| Crystal | Space group | System | Method | Remark | Result |
|---|---|---|---|---|---|
| SiCl4 on clean α-MoO3(010) | - | intact molecule, surface coverage 0.77 nm^-2 | RPBE-D3//r²SCAN+rVV10 | not checked against measurements | ΔE_ads (negative means binding) -0.31 eV |
| RuAl | Pm-3m | free-standing 0.78 nm thick (111) film, 9 atomic layers, both faces Al-terminated, with 6.5 F atoms/nm² adsorbed in an ordered layer on the top face, 300 K, current along [1-21] | DFT-r2SCAN | not checked against measurements | ballistic conductance per unit width G/W 6.02 G₀/nm; ballistic conductance per unit cross-sectional area 0.602 ×10¹⁵ S/m²; ballistic conductance per unit area relative to bulk 0.440; conductivity normalised by its bulk value at the same constant τ 0.273; ballistic conductance normalised by that of the bare film for the same transport direction 1.20 |
| (CH3)3CNH adsorbed on the Si-terminated (112) surface of tetragonal WSi2 | - | - | optB88-vdW//rev-vdW-DF2 | the same calculation in rev-vdW-DF2 missed its lab check | formation energy referenced to gas-phase CH4, NH3 and H2 1.21 eV |
| amorphous Al2O3 | - | reaction Al-O + NH3 → Al-NH2 + H-O of one molecule with one Al-O bond, mean over 3 typical bonds | r²SCAN on r²SCAN+rVV10 geometries | barely checked against measurements; a learned potential made the glass; probably about 0.2 eV too low, to judge by coupled cluster on molecules; the search is unsure in glasses with a metal; at some sites the attacked bond doesn't fully break; at some sites a higher saddle may lie on the way | transition-state energy relative to the gas-phase molecule and pristine glass 2.72 eV |
| H-terminated Si(001)-(2×1) except at the reaction site | - | reaction SiH2Cl* + H* → SiH2* + HCl(g) (elimination from an adsorbed fragment; the group's Cl leaves with the other site's H, and its Si atom bonds to that site) at the two atoms of one dimer (Si-SiH2Cl and Si-H), periodic surface cell, 2.36 nm² | rev-vdW-DF2//r²SCAN+rVV10 | not checked against measurements | activation energy from the start of the reaction path 2.46 eV; reverse barrier height with respect to the products in their adsorbed state 0.61 eV |
| T-phase (P42/nmc) Hf0.5Zr0.5O2 (112) film with 8 layers of metal ions and vacuum on both sides | - | indexed with a = 3.6 Å, b = 3.6 Å, c = 5.2 Å, alternating Hf/Zr planes, +3% in-plane biaxial strain, unpassivated | r²SCAN+rVV10 | not checked against measurements; it may have no barrier to the lower form; only metastable | ECN of cation layer 1 from each surface, averaged over the two sides 4.75; ECN of cation layer 2 from each surface, averaged over the two sides 5.7; ECN of cation layer 3 from each surface, averaged over the two sides 6.8; ECN of cation layer 4 from each surface, averaged over the two sides 6.4 |
| regular Si-O bond near the interface of SiO2 on Si(001) | - | 0.7 Å into the amorphous SiO2 from interface 1, total charge 0, reaction: among the atoms of Si-O + H2, a step that breaks H-H and forms Si-H and O-H | r²SCAN + harmonic transition-state theory | one path at one site in one model; a more direct path may be much lower; only H's modes are counted; no tunnelling; not checked against measurements | kH/kD for the forward reaction at 125 °C 1.6; kH/kD for the forward reaction at 400 °C 1.8; deuterium kinetic isotope effect (kH/kD) for the backward reaction at 125 °C 3.9; deuterium kinetic isotope effect (kH/kD) for the backward reaction at 400 °C 2.5 |
| zinc-blende GeSi | F-43m | C on Si's site, ordered model, neutral | PBEsol (partly with r²SCAN force constants) + T-matrix and Boltzmann transport | the same calculation in r2SCAN missed its lab check; the real, disordered material conducts heat much less well | lattice contribution to the thermal conductivity at 300 K with 1 × 10¹⁷ defects per cm³ 109 W/mK; lattice thermal conductivity at 300 K for a defect concentration of 1 × 10¹⁸ cm⁻³ 108 W/mK; lattice thermal conductivity at 300 K for a defect concentration of 1 × 10¹⁹ cm⁻³ 103 W/mK; kph (300 K, defect conc. 1e20 cm⁻³) 77.8 W/mK; 300 K lattice thermal conductivity at a defect density of 1E21 cm-3 41.0 W/mK |
| Si2ON2 | Cmc21 | interstitial Al | DFT-r2SCAN | the spin is unsure; a lower state may be missing | Al local moment for q = -2 (PAW sphere) 0.00 Bohr magnetons |
| first intermediate in the aqueous cleavage of the Ti-O bond of Ti(OH)3-OTi(OH)3 (a cluster model of TiO2) by two HF | - | 3 further explicit waters, etchant at 1 mol/L, its parts already together, a path on which the metal first binds the new group; at this point: with the bond whole and a new group other than water on the metal | ωB97M-V/SMD//B3LYP-D4 | - | Ti–O(leaving group) Wiberg bond index 0.87; q_IAO(central Ti) 1.51 e; IAO charge on the leaving O -0.74 e; Ti–F Wiberg index for the newly created bond 0.17 |
| S–Sc pair (neutral atoms, isolated) | - | classical trajectories on the repulsive branch of the lowest potential curve found, at the stated c.m. energy | scalar-relativistic ωB97M-V | not checked against measurements | σm at 100 eV 3.29 Å²; σm at 300 eV 1.94 Å²; σm at 1000 eV 0.878 Å²; σm at 3000 eV 0.384 Å² |
| clean GaN(10-10) surface | - | neutral Sn atom on Ga's site, periodic surface cell, 1.32 nm² | r²SCAN+rVV10 | the reference has a trapped carrier, so it depends on that one's depth | avg. Sn-host bond length (top atomic layer) 2.10 angstrom; average Sn–host bond length for Sn in the second atomic layer 2.04 angstrom; average bond distance ⟨r⟩ to the surrounding host atoms for Sn in the third atomic plane 2.06 angstrom; mean length of the Sn atom's bonds to the host (in the fourth atomic layer) 2.04 Å; mean Sn-host bond distance (Sn in the 6th atomic layer) 2.04 angstrom |
| β-Si3N4 | - | magnesium substitutional on silicon, ground-state configuration in each charge state | DFT-r2SCAN | not checked against measurements | Ω_rel at q = 0 9.8 Å³ |
| Mo(CH2CCH2) on the (111) surface of molybdenum | - | - | rev-vdW-DF2 | - | shortest bond from adsorbate Mo to surface Mo 2.46 angstrom; nearest surface Mo distance from adsorbate C 2.21 angstrom; nearest surface Mo distance from adsorbate H 2.17 angstrom; max. Mo-C bond length (adsorbate) 2.34 angstrom; max. C-H bond length (adsorbate) 1.13 angstrom; length of the C–C bond in the adsorbed state 1.44 angstrom |
| gaseous BF3(OH2) | - | name: aquatrifluoroboron | binary-encounter-Bethe (BEB) theory on Hartree-Fock orbitals with an ωB97M-V threshold | not checked against measurements; its ionization threshold is unsure | total electron ionization (EI) cross-section maximum 6.37 Å²; electron ionization (EI) cross-section peak energy 118 eV |
| SiC (polytype 3C, space group F-43m, dopant N, C-site dopant occupancy 3.12%, concentration 1.5×10²¹ cm⁻³) | - | neutral dopants in a periodic supercell, undoped r2SCAN lattice parameters, without SOC | DFT-r2SCAN | not checked against measurements | number of conduction-band electrons per donor 1 |